Calculated properties

Pt3ZnO6 in #65 ([100] axis strained by +1.5%, remaining dimensions unchanged) was studied in DFT-r2SCAN, where its theoretical min. direct gap equals 0.421 eV.
Within WC, InAlSb2 in R3m (remark: doubtful: the gap is so narrow that the bands may be crossed or inverted) is found to have a theoretical min. direct gap of 0.101 eV.
InAlAsSb in #25 (under uniaxial strain of +2.4% in the [001] direction) was studied in DFT-HSE06, where its theoretical min. direct gap equals 0.645 eV.
ZrSnO4 in #164 (-1.5% isotropic strain within the (0001) plane) was studied in HSE06@PBE, where its theoretical min. direct gap equals 4.050 eV.